Calculated properties

* KSr2AsI2 (11-20) surface (P-6m2, hexagonal), 4.5 Å thick film: PBEsol+D3(BJ) valence band maximum below the vacuum level 3.11 eV
* Ga2PAs (11-20) surface (R3m, rhombohedral), 7.8 Å thick film: GGA-PBE valence band maximum below the vacuum level 5.01 eV
* InGa2AlP4 (Cm), (010) surface, 7.9 Å film: GGA-PBE valence band maximum below the vacuum level 5.45 eV
* WMoS4 (Cm), sheet, 2 layers: vdW-DF-cx (remark: doubtful) valence band maximum below the vacuum level 5.40 eV